DFT results

- isolated slab of 4 cation layers cleaved from bulk rutile GeO₂ (P42/mnm) along the (110) plane, 1 × (one O → 2 Cl) per face, 2×1 cell, 36 Å²: r2SCAN+rVV10 (remark: not checked against measurements) bulk-referenced out-of-plane strain between cation planes 1 and 2 (labeled from the surface, two-face average) 1.6 %, bulk-referenced out-of-plane strain between cation planes 2 and 3 (labeled from the surface, two-face average) 0.2 %
- a free-standing (211) film of 5 cation layers cut from antipolar orthorhombic (Pbca) HfO2, indexed on a 10.0 × 5.2 × 5.0 Å cell, with 3 HF taken up on each face per 89 Å² cell: r2SCAN+rVV10 (remark: not checked against measurements) bulk-referenced out-of-plane strain between cation planes 1 and 2 (labeled from the surface, two-face average) 0.4 %, bulk-referenced out-of-plane strain between cation planes 2 and 3 (labeled from the surface, two-face average) 0.1 %